DFT results

* β-Ga2O3 in C2/m, Cl on O's site next to Li on Ga's site, charge 0, spin 1/2, on the Ga site with 4 O at a mean 1.84 Å and the O site with 3 Ga at a mean 1.91 Å, about C1 symmetry, nucleus: Ga with 6 O at 1.92 to 2.08 Å, 2.0 Å from the atom with the most spin: HSE06 ⁶⁹Ga quadrupole coupling constant 9.24 MHz, asymmetry of the EFG tensor 0.79, ∫(ρ↑ − ρ↓) dV over the atom's Voronoi cell -0.006 electrons, integrated s spin density inside the atomic PAW sphere -0.003 electrons, net p-electron spin within the atom's projector augmented-wave sphere -0.006 electrons
* GaN, pair made of substitutional tin on the gallium site and substitutional cadmium on the gallium site, charge +1, spin 1/2, about Cs symmetry, nucleus: Ga with 4 N at 1.92 to 1.98 Å, 5.2 Å from the atom with the most spin, mean of 2 alike: r2SCAN on HSE06 geometries ⁶⁹Ga quadrupole coupling constant 12.5 MHz, ∫(ρ↑ − ρ↓) dV over the atom's Voronoi cell 0.002 electrons
* alpha-Al$_2$O$_3$ in R$\bar{3}$c, pair made of substitutional gallium on the aluminum site and substitutional fluorine on the oxygen site, charge 0, spin 1/2, about C1 symmetry, nucleus: Ga with 5 O at 1.93 to 2.25 Å, part of the defect and with the most spin: PBEsol on HSE06 geometries (remark: this charge is never the stable one) ⁶⁹Ga quadrupole coupling constant 13.1 MHz, ∫(ρ↑ − ρ↓) dV over the atom's Voronoi cell 0.430 electrons
* α-quartz SiO2 in P3221, Al on Si's site next to Ga on Si's site, charge -1, spin 1/2, about C1 symmetry, nucleus: Ga with 4 O at 1.78 to 1.90 Å, part of the defect, 1.9 Å from the atom with the most spin: PBEsol on HSE06 geometries ⁶⁹Ga quadrupole coupling constant 26.2 MHz, ∫(ρ↑ − ρ↓) dV over the atom's Voronoi cell -0.005 electrons
* monoclinic InGaZnO$_4$ in P2/m, pair made of substitutional tin on the gallium site and substitutional lithium on the zinc site, Ga and Zn ordered in rows, charge +1, spin 1/2, about C1 symmetry, nucleus: Ga with 5 O at 1.85 to 2.12 Å, 1.97 Å from the atom with the most spin: PBEsol on HSE06 geometries ⁶⁹Ga quadrupole coupling constant 15.2 MHz, ∫(ρ↑ − ρ↓) dV over the atom's Voronoi cell -0.006 electrons